- BaAg6In4 [P-6]: r²SCAN (remark: metallic, and in good metals electrons carry most of the heat) bulk over shear modulus 3.55, longitudinal sound speed 3.25 km/s, transverse sound speed 1.47 km/s, mean sound speed 1.66 km/s, Debye temperature 175 K, minimum lattice thermal conductivity 0.43 W/(m K)
- CdIn₂TiO₆ [#146]: r2SCAN + SOC valence spin splitting 7 meV, conduction spin splitting 0.00 meV
- La2IrPd3Ga4 [P-4m2]: r²SCAN electrons per atom (filled shells, Pd 4d) 9.2, band centre from the Fermi level (filled shells, Pd 4d) -3.59 eV, electrons per atom (filled shells, Ga 4s) 1.2, band centre from the Fermi level (filled shells, Ga 4s) -6.69 eV, electrons per atom (filled shells, Ga 4p) 2.1, band centre from the Fermi level (filled shells, Ga 4p) -2.89 eV
- Li₂Ba₂ThS₅ [#12]: HSE06 calculated band gap 2.67 eV
- Rh4Cu15Au [P4/mmm]: r²SCAN unscreened plasma energy of free electrons 4.55 eV, least unscreened plasma energy over polarisations 4.25 eV, plasmonic quality −ε1/ε2 at 633 nm 0.47, sunlight absorbed by an opaque piece 32 %, daylight through a 10 nm film 24 %, width of hyperbolic range 0.00 eV
- TiRh2Cd [P4/mmm]: r²SCAN interband ε2 (3 eV) 22, interband ε2 (5 eV) 9.8
- Cs₄CeAc₃Se₈ [#166]: r2SCAN+rVV10 field gradient Vzz (Ac) 12.1 ×10²¹ V/m², field gradient's asymmetry (Ac) 0.23
- RbKB₂Br₈ [#148]: r2SCAN+rVV10 volume 30.4 Å³ per atom
- GdPd₃As₂ [#12]: r²SCAN nearest neighbours (Pd–As) 2.40 Å, nearest neighbours (Gd–As) 3.08 Å, nearest neighbours (Gd–Pd) 3.12 Å
- YSc₂IO₈ [#65]: r²SCAN formation energy -2.52 eV per atom
- Ag₃TaTe₄ [#215]: r2SCAN+rVV10 bulk over shear modulus 2.14, longitudinal sound speed 2.36 km/s, transverse sound speed 1.27 km/s, mean sound speed 1.41 km/s, Debye temperature 132 K, minimum lattice thermal conductivity 0.27 W/(m K)
- Ni₂GaSi₃ [#20]: r²SCAN electrons per atom (filled shells, Ni 3d) 8.9, band centre from the Fermi level (filled shells, Ni 3d) -3.24 eV, electrons per atom (filled shells, Ga 4s) 1.1, band centre from the Fermi level (filled shells, Ga 4s) -7.71 eV, electrons per atom (filled shells, Ga 4p) 2.3, band centre from the Fermi level (filled shells, Ga 4p) -5.09 eV